DFT results

r2SCAN on HSE06 geometries gives the point defect Ruᵢ in silicon-I (charge 0, spin 1, about Td symmetry, nucleus: Si with 4 Si at 2.35 to 2.36 Å, 5.93 Å from the atom with the most spin, mean of 12 alike) a Voronoi atomic spin population ρ of 0.006 electrons.
DD-PBE0 on HSE06 geometries gives the point defect P_O in baddeleyite-type hafnia (charge 0, spin 1/2, on the O site with 3 Hf at a mean 2.08 Å, about C1 symmetry, nucleus: Hf with 6 O at 2.03 to 2.24 Å and 1 P at 2.75 Å, 2.75 Å from the atom with the most spin) (remark: this charge is never the stable one) a Voronoi atomic spin population ρ of 0.036 electrons.
HSE06 predicts that the point defect Ge_N in β-silicon nitride (charge 0, spin 1/2, on the N site with 3 Si at a mean 1.73 Å, about C3h symmetry, nucleus: Si with 4 N at 1.74 to 1.76 Å, 3.37 Å from the atom with the most spin, mean of 6 alike) (remark: this charge is never the stable one) has a Voronoi atomic spin population ρ of 0.002 electrons and a site-projected net spin of p character (PAW sphere) of -0.001 electrons.
r2SCAN on HSE06 geometries gives the V_O–Hᵢ center in hexagonal lanthana in P3̄m1 (charge -2, spin 3/2, on the O site with 4 La at a mean 2.39 Å, about C3v symmetry, nucleus: La with 7 O at 2.35 to 2.86 Å and 1 H at 2.44 Å, 6.07 Å from the atom with the most spin) (remark: the ground state is unsure) a Voronoi atomic spin population ρ of 0.018 electrons.
DD-PBE0 on HSE06 geometries gives interstitial Pt in alpha-quartz SiO2 in P3221 (charge +1, spin 1/2, about C2 symmetry, nucleus: Si with 4 O at 1.59 to 1.68 Å, 2.92 Å from the atom with the most spin, mean of 2 alike) a Voronoi atomic spin population ρ of 0.001 electrons.
HSE06 gives the B_Ge–V_Ge center in diamond-cubic germanium (at the measured lattice, charge 0, spin 1/2, about Cs symmetry, nucleus: Ge with 4 Ge at 2.44 to 2.47 Å, 4.11 Å from the atom with the most spin, mean of 2 alike) (remark: sensitive to the k-mesh) a Voronoi atomic spin population ρ of 0.037 electrons, an integrated s spin density inside the atomic PAW sphere of 0.004 electrons, a site-projected net spin of p character (PAW sphere) of 0.018 electrons and a Nd↑ − Nd↓ in the atom's PAW sphere of 0.001 electrons.
r2SCAN on HSE06 geometries gives the Ti_Si–V_Si center in 4H-silicon carbide in P6₃mc (4H polytype, charge -2, spin 1, on the hexagonal site of Si and the quasi-cubic site of Si, about Cs symmetry, nucleus: Si with 4 C at 1.83 to 1.91 Å, 1.83 Å from the atom with the most spin, mean of 2 alike, the highest in isotropic coupling's size of 3 such) a Voronoi atomic spin population ρ of 0.001 electrons.
PBEsol on HSE06 geometries gives the V_Si–Hᵢ center in sinoite (disilicon dinitride oxide) (charge -2, spin 1/2, about C1 symmetry, nucleus: Si with 1 O at 1.63 Å and 3 N at 1.70 to 1.75 Å, 1.7 Å from the atom with the most spin) a Voronoi atomic spin population ρ of 0.017 electrons.
DD-PBE0 on HSE06 geometries predicts that the V_Ge–Fᵢ center in zinc-blende SiGe (an ordered alloy, charge -1, spin 1, about Cs symmetry, nucleus: Si with 4 Ge at 2.40 to 2.41 Å, 2.41 Å from the atom with the most spin, mean of 2 alike) has a Voronoi atomic spin population ρ of 0.053 electrons.
PBEsol on HSE06 geometries gives the N_O–Hᵢ center in bixbyite indium(III) oxide (charge +1, spin 1/2, about C1 symmetry, nucleus: In with 5 O at 2.15 to 2.23 Å and 1 N at 2.19 Å, 2.19 Å from the atom with the most spin) (remark: this charge is never the stable one) a Voronoi atomic spin population ρ of -0.005 electrons.